Simulation summary

Task: estimate the CCSD(T)//ωB97X-D3(BJ) result for the GaCl⁻ + PH3⁺ ion-pair channel of gas-phase GaCl(PH3) under electron impact (remark: not checked against measurements).
Answer: 0 K thermochemical threshold energy 9.74 eV